1. YTiZn2 (space group P4/mmm): DFT-r2SCAN wavelength of the dip in reflectivity 440 nm, reflectance R(λ_dip) 43 %
2. BaRhS2 (space group Cmcm): r²SCAN+rVV10 ρλ along the worst axis 119 ×10⁻¹⁶ Ω m², degree of spin polarization of the current -4 %
3. La4IrPSe2 (space group P2/m): r²SCAN+rVV10 plasma frequency ω_p 2.20 eV, Fermi velocity v_F (rms) 2.56 ×10⁵ m/s, ρ_0 × λ 28.5 ×10⁻¹⁶ Ω m², smallest intraband plasma frequency 1.83 eV, ω_p,max 2.49 eV, resistivity × MFP along the best axis 22.8 ×10⁻¹⁶ Ω m²
4. Ni4Zn3Ge (space group I4/mmm): DFT-r2SCAN atomic volume 11.7 Å^3/atom
5. Pd8GaGe2 (space group C2/m): DFT-r2SCAN CIE 1976 lightness 79, redness (a*) 0.00, b* value 3, C* 3
6. Hf3VMn8 (space group Cm): DFT-r2SCAN formation energy per atom -0.10 eV/atom
7. CaPd2P2 (space group P4/nmm): DFT-r2SCAN formation energy per atom -0.83 eV/atom
8. K10Se4S (space group I4/m): r²SCAN+rVV10 electron effective mass m* 0.35 mₑ
9. Sc6MoO12 (space group R-3): DFT-HSE06 calculated band gap 3.80 eV
10. SrMg2Pd3 (space group P6/mmm): DFT-r2SCAN interband ε_2 at 3 eV 7.0, interband ε_2 at 5 eV 4.2
11. C10H18O3 (space group P-1): r²SCAN+rVV10 elastic constant C24 1.3 GPa, elastic constant C25 0.1 GPa, elastic constant C26 -2.7 GPa, elastic constant C34 -0.1 GPa, elastic constant C35 3.2 GPa, elastic constant C36 -0.4 GPa
12. La3Co4Sn4 (space group I-43m): DFT-r2SCAN magnetic moment per atom 0.00 Bohr magnetons per atom
13. Rb2RhO4 (space group C2/m): DFT-r2SCAN atomic volume 20.0 Å^3/atom
14. Cs5NaBr6 (space group C2/m): r²SCAN+rVV10 number of 5p electrons per cesium atom in filled states 6.0, occupied Cs 5p band center relative to the valence band maximum -6.36 eV, number of 4p electrons per bromine atom in filled states 5.8, occupied Br 4p band center relative to the valence band maximum -0.37 eV
15. Sc3Zr3NiTe2 (space group P-62m): DFT-r2SCAN bulk modulus 101 GPa
16. Sr4Bi4Mn2Nb4O23 (space group C2/m): r²SCAN+U shifted to the HSE06 gap index of refraction at 589 nm for light polarized 29° from the c-axis 2.36, refractive index at 589 nm for light polarized along b 2.36, index of refraction at 589 nm along a principal axis tilted 29° from a 2.39
17. YRu2Zn2C (space group P4/mmm): DFT-r2SCAN Y-4d N(E_F) per eV per Y atom 0.58, Ru-4d N(E_F) per eV per Ru atom 0.57, Zn-3d N(E_F) per eV per Zn atom 0.015, C-2p N(E_F) per eV per C atom 0.16
18. La2Rh2Sn (space group Immm): DFT-r2SCAN unscreened Drude plasma energy 3.83 eV, lowest bare plasma energy over all polarisations 2.98 eV, lowest plasmon frequency 11.74 eV, solar absorptivity of the opaque material 46 %, luminous transmittance of a 10 nm thick film 25 %, energy width ΔE of the hyperbolic window 0.00 eV
19. Au4Sn2BiSb (space group I4/mmm): DFT-r2SCAN CIE 1976 lightness 93, redness (a*) -2, b* value -2, C* 3
20. Co2Ti3W(PO4)6 (space group R3): r²SCAN+U electron density-of-states effective mass 13 mₑ, effective density of states at the conduction band edge at 300 K 1.2e+21 cm⁻³, energy offset of the next same-spin conduction band 0.03 eV, energy separation to the opposite-spin conduction band minimum 0.09 eV, hole mass 26 mₑ, m*_DOS,h 8.0 mₑ
21. Ca5Ge2P6 (space group Pbam): DFT-r2SCAN calculated minimum direct band gap 0.24 eV
22. La3GaSb (space group P21/m): r²SCAN+rVV10 Sb quadrupolar coupling constant C_Q (absolute value) 38.7 MHz, highest ν_NQR(Sb) 10.3 MHz
23. Gd5O4(SeO3)2Br3 (space group C2/m): r²SCAN shifted to the HSE06 gap E_onset (direct absorption, α = 1/μm) 5.15 eV, calculated onset energy in excess of the band gap E_g 0.15 eV, E_onset (direct absorption, α = 10/μm) 5.35 eV, coefficient of direct absorption for 589 nm light 0.00 per μm, ideal solar cell efficiency η (thickness L = 0.5 μm, direct absorption) 0.0 %
24. Sc2Mg2CuAu2Zn (space group P-4m2): DFT-r2SCAN average Bader volume of Sc 11.2 Å^3, average Bader volume of Mg 5.9 Å^3, average Bader volume of Cu 21.5 Å^3, average Bader volume of Au 31.4 Å^3, average Bader volume of Zn 21.9 Å^3
25. La3RhPd2In2Sn (space group Amm2): DFT-r2SCAN CIE 1976 lightness 75, redness (a*) -2, b* value 2, C* 3
26. Cu3MnSe4 (space group P-43m): DFT-r2SCAN modulus of rigidity 16.2 GPa, modulus of elasticity 40.9 GPa, Poisson ratio 0.26, ρ 5.36 g/cm³, bulk modulus (K) 28.9 GPa, universal anisotropy factor A_U 0.02
27. Nd5Ge3C (space group P63/mcm): DFT-r2SCAN Nd-5d N(E_F) per eV per Nd atom 0.85, Ge-4s N(E_F) per eV per Ge atom 0.007, Ge-4p N(E_F) per eV per Ge atom 0.95, C-2p N(E_F) per eV per C atom 0.95
28. NbV3Ru4 (space group P4/mmm): DFT-r2SCAN modulus of rigidity 96.7 GPa, modulus of elasticity 257 GPa, Poisson ratio 0.33, ρ 9.62 g/cm³, bulk modulus (K) 252 GPa, universal anisotropy factor A_U 0.05
29. CsK2MnH6 (space group I4/mmm): DFT-HSE06 calculated minimum direct band gap 2.04 eV
30. GdPuO4 (space group I41/amd): DFT-r2SCAN minimum plutonium–oxygen bond distance d_min 2.27 angstrom, minimum gadolinium–oxygen bond distance d_min 2.37 angstrom
31. Ta6NbMo (space group Cmmm): DFT-r2SCAN formation energy per atom -0.03 eV/atom
32. TlCo2SnCl8 (space group R-3): r²SCAN+U+rVV10 Co spin moment magnitude (with SOC) 2.52 μB, Sn spin moment magnitude (with SOC) 0.23 μB